DFT results

DFT-PBEsol predicts that HfRh2P2 (P-3m1) has a formation enthalpy of -1.03 eV atom⁻¹.
PBEsol+DMFT gives PdNiSn (P-62m) a max. long-lived d moment (PM state) of 0.065 Bohr magnetons, a largest equal-time local magnetic moment of any d shell of 0.945 Bohr magnetons and a quasiparticle mass renormalisation of 1.290.
DFT-PBEsol predicts that trigonal Cd6STe5 (No. 156) has a calculated smallest valence-to-conduction band gap at the same k-point of 0.328 eV.
DFT-PBEsol gives rhombohedral MgMnRh2 (No. 166) an elastic constant C33 of 311.5 GPa, an elastic constant C44 of 64.56 GPa, a highest spin moment of any atom of 3.431 Bohr magnetons, a Hill-averaged Poisson ratio of 0.303, a polycrystalline longitudinal elastic wave velocity v_l of 5.566 km/s and a polycrystalline transverse sound velocity of 2.958 km/s.
hybrid DFT (HSE06) gives tetragonal AuSi2 (No. 139) a mean density of states in a window of roughly ±0.2 eV centred on E_F of 0.403 states/eV per atom and a Fermi-surface average of v_F of 11.04 10⁵ m/s.
DFT-PBEsol gives Mg3YTe4 (Cmmm) a mean atomic volume of 26.8 Å³ per atom.
SCAN+rVV10 gives orthorhombic Be8ZrTa3 (No. 69) a mean atomic volume of 11.7 Å³ per atom.
RS-DDH gives monoclinic C6H6BrN (No. 11) (at 6 GPa) a calculated smallest valence-to-conduction band gap at the same k-point of 5.481 eV.